We ran r2SCAN+rVV10 on Cs3RbK2Bi2 [P3m1] and found that its K–Bi nearest-neighbor distance is 3.62 angstrom, its Rb–Bi nearest-neighbor distance is 3.92 angstrom, its Cs–Bi nearest-neighbor distance is 3.94 angstrom, its shortest Cs–Cs bond length is 3.94 angstrom and its Cs–Rb nearest-neighbor distance is 3.95 angstrom.
When Sc4GeSbSe2 [P2/m] is calculated with r2SCAN, the V/N is 22 Å³ per atom.
When CoP4O12 [P-1] is calculated with r2SCAN+U shifted to the HSE06 gap, the computed energy difference ΔE (absorption onset minus band gap) is 0.01 eV, the threshold energy for direct absorption of 10 per micrometer is 2.32 eV, the direct contribution to the absorption coefficient at 589 nm is 0.00 per μm and the photovoltaic efficiency limit of a 0.5 μm film from direct optical transitions is 16.4 %.
When Na3Cr3MoO8 [C2/m] is calculated with r2SCAN+U, the formation energy from the elements is -2.2 eV per atom.
We ran r2SCAN on ruthenium-99 Mössbauer spectra of LaCo2Ru [R-3m] and found that its Ru isomer shift δ (vs. Ru metal) is 0.13 mm/s, its Ru quadrupole coupling constant is 0.51 mm/s, its Vzz at the Ru nucleus is 6.58 ×10²¹ V/m² and its electric field gradient asymmetry η at the ruthenium nucleus is 0.00.
When Ba2PdCu [P21/m] is calculated with r2SCAN, the number of 5p electrons per barium atom in filled states is 6.0, the DOS-weighted average of E − EF over occupied Ba 5p states is -14.27 eV, the number of 4d electrons per palladium atom in filled states is 9.7, the DOS-weighted average of E − EF over occupied Pd 4d states is -2.83 eV, the number of 3d electrons per copper atom in filled states is 9.9 and the DOS-weighted average of E − EF over occupied Cu 3d states is -2.77 eV.
When Ca2RuSbO6 [P2_1/c] is calculated with r2SCAN, the avg. Bader vol. (Ca) is 11.2 Å³, the avg. Bader vol. (Ru) is 12.1 Å³, the avg. Bader vol. (Sb) is 9.0 Å³ and the avg. Bader vol. (O) is 12.5 Å³.
When Egyptian blue (calcium copper tetrasilicate) is calculated with r2SCAN, the magnetic moment per atom is 0.1 μB/atom.
We ran r2SCAN on Sc4In2O9 [P-3c1] and found that its avg. Bader vol. (Sc) is 8.5 Å³, its avg. Bader vol. (In) is 11.9 Å³ and its avg. Bader vol. (O) is 13.7 Å³.
We ran r2SCAN+rVV10 on RbKHgCl4 [P2_1/m] and found that its V/N is 31 Å³ per atom.
We ran r2SCAN+rVV10 on C22H34N2Ni2O20 [P-1] and found that its energy above the convex hull is 106 meV per atom, its cohesive energy is 4.75 eV per atom and its crystal density is 1.85 g/cm^3.
When Pr2GaSbO7 [Imma] is calculated with r2SCAN shifted to the HSE06 gap (remark: 4f levels left out), the threshold energy for direct absorption of 1 per micrometer is 4.21 eV, the computed energy difference ΔE (absorption onset minus band gap) is 0.30 eV, the threshold energy for direct absorption of 10 per micrometer is 5.26 eV, the direct contribution to the absorption coefficient at 589 nm is 0.00 per μm and the photovoltaic efficiency limit of a 0.5 μm film from direct optical transitions is 0.0 %.